## YMnFeGe2(100) (space group I-4m2), 3.9 Å thick
PBEsol+DMFT results
largest paramagnetic-state d-shell local moment at long times: 3.523 μ_B
maximum equal-time d-shell moment: 3.670 μ_B

## LaNiGe(100) (space group P4/nmm), 4.2 Å thick
PBEsol+DMFT results
largest paramagnetic-state d-shell local moment at long times: 0.080 μ_B
maximum equal-time d-shell moment: 1.006 μ_B
ratio of the quasiparticle effective mass to the band mass: 1.118

## ordered W0.875Mo0.125 (space group Im-3m)
PBEsol+DMFT results
largest paramagnetic-state d-shell local moment at long times: 0.072 μ_B
maximum equal-time d-shell moment: 1.712 μ_B

## NaBa3Ru2O9 (space group P-3m1), neutral Na-on-Ba antisite (Na(Ba)) (site 1 of 2), periodic cell with 30 atoms
PBEsol+DMFT results
largest paramagnetic-state d-shell local moment at long times: 1.634 μ_B
maximum equal-time d-shell moment: 2.208 μ_B